DFT results

Crystal	Space group	System	Functional	Result
In3Al2As2Sb3	R3m	-2% biaxial strain in the (0001) plane	r2SCANh	theoretical smallest direct gap 0.262 eV
NaLaZr2O6	P4/mmm, No. 123	-	r²SCAN	volume per atom 13.9 Å3/atom